First-principles data

Compound  Symmetry  Theory  Computed smallest valence-to-conduction band gap at the same k-point [eV]
Cs2ZnO2  I4/mmm, tetragonal  r2SCAN  2.540